| Crystal | Case | Theory | Interatomic Hf-I distance in the activated complex (bond made by the reaction) [angstrom] | Interatomic O-H distance in the activated complex (bond made by the reaction) [angstrom] | I-H separation at the saddle point (bond broken in the reaction) [angstrom] | r‡(O-Hf), shorter of two cleaved bonds [angstrom] | r‡(O-Hf), longer of two cleaved bonds [angstrom] | Minimum possible magnitude of the TS imaginary frequency [cm-1] |
|---|---|---|---|---|---|---|---|---|
| hydroxylated monoclinic HfO2(001), with 7.6 bridging OH per nm² | etch step *Hf + *OH + HI(g) → *Hf-I + H2O(g) (HI turning OH into H2O), 1.06 nm² cell | r2SCAN+rVV10 | 3.48 | 1.59 | 1.72 | 2.20 | 2.32 | 163 |